First-principles data

We ran r2SCAN with HSE06 band edges on Hf vacancy in Hf2ON2 (P1) (site 1a at 0.53 0.76 0.72, in the growth that favours it most) and found that its energy of defect formation with the Fermi level at the gap centre is 6.54 eV. We ran HSE on trigonal InO₃Si(101̄1) surface (#162) (terminated by O over O and In, from the bulk band edges) and found that its ionization energy is 7.54 eV.